We ran r2SCAN + spin-orbit coupling on RbPHS₃ in C2/m and found that its r2SCAN+SOC band gap is 2.62 eV.